formula, symmetry, system, theory, theoretical energy band gap [eV], expt.
Bi3SbSeTe5, Pm, -2.4% uniaxial deformation along [100], optB88-vdW, 0.3, -
CoPd, P-6m2, -1.5% uniaxial strain along [0001], DFT (PBE), 0.0, "unstrained Pd0.5Co0.5 (alloy): band gap 0 eV (metallic, no gap)"
Sc5AlN6, Cm, -, hybrid DFT (HSE06), 1.8, -
Cs2MoCl3Br3, R3m, -, DFT (PBEsol), 0.0, -